First-principles data

junction between SrZrO3 and BiYO3, pseudomorphic on BiYO3(001) | a dielectric-dependent hybrid+SOC | valence band lineup (first layer measured from the second layer) -1.214 eV | theoretical energy gap of the first layer 5.727 eV | theoretical energy gap of the second layer 3.640 eV
junction between PbZr0.25Hf0.75O3 and LaSc0.25Y0.75O3, pseudomorphic on LaSc0.25Y0.75O3(001) | a dielectric-dependent hybrid+SOC | valence band lineup (first layer measured from the second layer) 0.706 eV | theoretical energy gap of the first layer 2.957 eV | theoretical energy gap of the second layer 6.610 eV